Simulation summary

With DFT (r2SCAN), we obtain for the Sr-Zn-Ga compound Sr₃Zn₂Ga₂ in C2/m (remark: metallic, and in good metals electrons carry most of the heat) a Pugh's ratio B/G of 1.70, a longitudinal wave speed cL of 3.67 km s⁻¹, a sound velocity vT (shear mode) of 2.11 km s⁻¹, an average acoustic velocity of 2.34 km s⁻¹, a ΘD of 227 K and a κph,min of 0.47 W/(m·K). With DFT (r2SCAN), we obtain for B₃Ca₄O₁₀Y in Cm a Pugh's ratio B/G of 2.43, a longitudinal wave speed cL of 7.17 km s⁻¹, a sound velocity vT (shear mode) of 3.70 km s⁻¹, an average acoustic velocity of 4.14 km s⁻¹, a ΘD of 533 K and a κph,min of 1.5 W/(m·K). With DFT (r2SCAN), we obtain for calcium platinum silicide (CaPtSi₂) in Cmcm (remark: metallic, and in good metals electrons carry most of the heat) a Pugh's ratio B/G of 2.38, a longitudinal wave speed cL of 5.07 km s⁻¹, a sound velocity vT (shear mode) of 2.63 km s⁻¹, an average acoustic velocity of 2.95 km s⁻¹, a ΘD of 331 K and a κph,min of 0.82 W/(m·K). Calculations on MgMn3TiO8 in C2/m with r2SCAN+U yield a Pugh's ratio B/G of 1.75, a longitudinal wave speed cL of 6.75 km s⁻¹, a sound velocity vT (shear mode) of 3.85 km s⁻¹, an average acoustic velocity of 4.27 km s⁻¹, a ΘD of 561 K and a κph,min of 1.6 W/(m·K). Calculations on Zr3RhIr2Al3 in P-62m with DFT (r2SCAN) (remark: metallic, and in good metals electrons carry most of the heat) yield a Pugh's ratio B/G of 2.76, a longitudinal wave speed cL of 5.31 km s⁻¹, a sound velocity vT (shear mode) of 2.63 km s⁻¹, an average acoustic velocity of 2.95 km s⁻¹, a ΘD of 340 K and a κph,min of 0.88 W/(m·K). Calculations on SrCaSi in Pnma with DFT (r2SCAN) yield a Pugh's ratio B/G of 1.49, a longitudinal wave speed cL of 4.98 km s⁻¹, a sound velocity vT (shear mode) of 2.96 km s⁻¹, an average acoustic velocity of 3.28 km s⁻¹, a ΘD of 313 K and a κph,min of 0.62 W/(m·K). Calculations on the Sr-Mg-Sn compound SrMgSn in Pnma with DFT (r2SCAN) (remark: metallic, and in good metals electrons carry most of the heat) yield a Pugh's ratio B/G of 1.31, a longitudinal wave speed cL of 4.31 km s⁻¹, a sound velocity vT (shear mode) of 2.65 km s⁻¹, an average acoustic velocity of 2.93 km s⁻¹, a ΘD of 281 K and a κph,min of 0.56 W/(m·K). Calculations on Y2SiO5 in Pnma with DFT (r2SCAN) yield a Pugh's ratio B/G of 1.95, a longitudinal wave speed cL of 7.50 km s⁻¹, a sound velocity vT (shear mode) of 4.14 km s⁻¹, an average acoustic velocity of 4.62 km s⁻¹, a ΘD of 594 K and a κph,min of 1.6 W/(m·K). Calculations on strontium gallium nitride (Sr₆Ga₂N) in Fm-3m with DFT (r2SCAN) (remark: metallic, and in good metals electrons carry most of the heat) yield a Pugh's ratio B/G of 1.49, a longitudinal wave speed cL of 3.58 km s⁻¹, a sound velocity vT (shear mode) of 2.13 km s⁻¹, an average acoustic velocity of 2.36 km s⁻¹, a ΘD of 219 K and a κph,min of 0.43 W/(m·K). With r2SCAN+rVV10, we obtain for Se₂Te in P2 a Pugh's ratio B/G of 1.83, a longitudinal wave speed cL of 2.60 km s⁻¹, a sound velocity vT (shear mode) of 1.46 km s⁻¹, an average acoustic velocity of 1.62 km s⁻¹, a ΘD of 157 K and a κph,min of 0.32 W/(m·K). With DFT (r2SCAN), we obtain for the Ca-Ta-Rh compound CaTaRh₂ in P4/mmm (remark: metallic, and in good metals electrons carry most of the heat) a Pugh's ratio B/G of 2.42, a longitudinal wave speed cL of 4.43 km s⁻¹, a sound velocity vT (shear mode) of 2.29 km s⁻¹, an average acoustic velocity of 2.56 km s⁻¹, a ΘD of 289 K and a κph,min of 0.72 W/(m·K). Calculations on cesium vanadium oxide (Cs₂V₅O₁₃) in I4mm with r2SCAN+U yield a Pugh's ratio B/G of 1.11, a longitudinal wave speed cL of 3.50 km s⁻¹, a sound velocity vT (shear mode) of 2.24 km s⁻¹, an average acoustic velocity of 2.46 km s⁻¹, a ΘD of 280 K and a κph,min of 0.65 W/(m·K). Calculations on CaO₃Te in P2₁/c with DFT (r2SCAN) yield a Pugh's ratio B/G of 1.44, a longitudinal wave speed cL of 3.65 km s⁻¹, a sound velocity vT (shear mode) of 2.19 km s⁻¹, an average acoustic velocity of 2.43 km s⁻¹, a ΘD of 280 K and a κph,min of 0.67 W/(m·K). Calculations on CdKNaS₄Sn in I-4 with r2SCAN+rVV10 yield a Pugh's ratio B/G of 2.65, a longitudinal wave speed cL of 3.69 km s⁻¹, a sound velocity vT (shear mode) of 1.85 km s⁻¹, an average acoustic velocity of 2.07 km s⁻¹, a ΘD of 208 K and a κph,min of 0.47 W/(m·K). Calculations on bismuth aluminum telluride (BiAl₂Te₄) in P4/nnc with r2SCAN+rVV10 yield a Pugh's ratio B/G of 1.26, a longitudinal wave speed cL of 2.85 km s⁻¹, a sound velocity vT (shear mode) of 1.77 km s⁻¹, an average acoustic velocity of 1.95 km s⁻¹, a ΘD of 181 K and a κph,min of 0.34 W/(m·K). Calculations on barium hafnium oxide (Ba₂Hf₇O₁₆) in R-3 with DFT (r2SCAN) yield a Pugh's ratio B/G of 2.18, a longitudinal wave speed cL of 5.89 km s⁻¹, a sound velocity vT (shear mode) of 3.14 km s⁻¹, an average acoustic velocity of 3.51 km s⁻¹, a ΘD of 445 K and a κph,min of 1.2 W/(m·K). Calculations on palladium indium antimonide (Pd₁₄InSb) in P4/mmm with DFT (r2SCAN) (remark: metallic, and in good metals electrons carry most of the heat) yield a Pugh's ratio B/G of 3.94, a longitudinal wave speed cL of 4.49 km s⁻¹, a sound velocity vT (shear mode) of 1.95 km s⁻¹, an average acoustic velocity of 2.21 km s⁻¹, a ΘD of 264 K and a κph,min of 0.75 W/(m·K). With DFT (r2SCAN), we obtain for Hf₂Ni₂Pd₂Sb₄Zr in Pm (remark: metallic, and in good metals electrons carry most of the heat) a Pugh's ratio B/G of 2.76, a longitudinal wave speed cL of 4.20 km s⁻¹, a sound velocity vT (shear mode) of 2.07 km s⁻¹, an average acoustic velocity of 2.33 km s⁻¹, a ΘD of 256 K and a κph,min of 0.63 W/(m·K). With DFT (r2SCAN), we obtain for the Sc-Mn-Ni-Ga compound Sc₂MnNiGa₄ in Amm2 (remark: metallic, and in good metals electrons carry most of the heat) a Pugh's ratio B/G of 1.68, a longitudinal wave speed cL of 5.47 km s⁻¹, a sound velocity vT (shear mode) of 3.15 km s⁻¹, an average acoustic velocity of 3.50 km s⁻¹, a ΘD of 413 K and a κph,min of 1.0 W/(m·K). With DFT (r2SCAN), we obtain for the Hf-Ti-Mn-Co compound HfTiMnCo in P4mm (remark: metallic, and in good metals electrons carry most of the heat) a Pugh's ratio B/G of 1.94, a longitudinal wave speed cL of 5.36 km s⁻¹, a sound velocity vT (shear mode) of 2.96 km s⁻¹, an average acoustic velocity of 3.30 km s⁻¹, a ΘD of 405 K and a κph,min of 1.1 W/(m·K). With DFT (r2SCAN), we obtain for sodium hafnium oxide (Na₆Hf₂O₇) in P-1 a Pugh's ratio B/G of 1.55, a longitudinal wave speed cL of 5.51 km s⁻¹, a sound velocity vT (shear mode) of 3.25 km s⁻¹, an average acoustic velocity of 3.60 km s⁻¹, a ΘD of 457 K and a κph,min of 1.2 W/(m·K). With DFT (r2SCAN), we obtain for the La-Mg-Au-Ga compound LaMgAu₂Ga₂ in P-3m1 (remark: metallic, and in good metals electrons carry most of the heat) a Pugh's ratio B/G of 2.28, a longitudinal wave speed cL of 3.91 km s⁻¹, a sound velocity vT (shear mode) of 2.06 km s⁻¹, an average acoustic velocity of 2.30 km s⁻¹, a ΘD of 249 K and a κph,min of 0.59 W/(m·K). With DFT (r2SCAN), we obtain for the Ca-Cu-In compound CaCu₅In in R-3m (remark: metallic, and in good metals electrons carry most of the heat) a Pugh's ratio B/G of 2.73, a longitudinal wave speed cL of 4.48 km s⁻¹, a sound velocity vT (shear mode) of 2.22 km s⁻¹, an average acoustic velocity of 2.50 km s⁻¹, a ΘD of 298 K and a κph,min of 0.80 W/(m·K). With DFT (r2SCAN), we obtain for gadolinium ruthenium oxide (GdRuO₄) in P-1 a Pugh's ratio B/G of 2.40, a longitudinal wave speed cL of 5.94 km s⁻¹, a sound velocity vT (shear mode) of 3.07 km s⁻¹, an average acoustic velocity of 3.44 km s⁻¹, a ΘD of 444 K and a κph,min of 1.3 W/(m·K).